L21 MnCo2Ti by r²SCAN (remark: doubtful) => ΔHf -0.40 eV atom⁻¹
LaCoNiB2 (I-4m2) by PBEsol => ΔHf -0.46 eV atom⁻¹
Cs2PtS2 (Immm, no. 71) by PBEsol => ΔHf -0.97 eV atom⁻¹
TaZrC2 (Pmmn) by r²SCAN => ΔHf -0.93 eV atom⁻¹
ordered ReSTe0.25Se0.75 (R3m, no. 160) by PBEsol => ΔHf -0.51 eV atom⁻¹
BeZn4Se3Te2 (Imm2) by HSE06 (remark: doubtful: it includes the strain energy of another functional's geometry) => ΔHf -0.73 eV atom⁻¹
BaTeI (Immm, no. 71) by r²SCAN => ΔHf -1.84 eV atom⁻¹
Y6Zn4InGa (C2/m) by PET-OMAD-S (machine-learned potential) => ΔHf -0.45 eV atom⁻¹
NaLiMgCl4 (P2/m) by PBEsol+D3(BJ) (remark: doubtful: it includes the strain energy of another functional's geometry) => ΔHf -1.98 eV atom⁻¹
LaGaSe2 (Pmn2_1, no. 31) by HSE06 => ΔHf -1.55 eV atom⁻¹
ordered Hg0.375Zn0.625S (P3m1, no. 156) by r²SCAN => ΔHf -0.67 eV atom⁻¹
CaAl2Se4 (I-4, no. 82) by SOGGA (remark: doubtful: it relaxed to a cell whose proportions differ from the given one's by over 8%) => ΔHf -1.08 eV atom⁻¹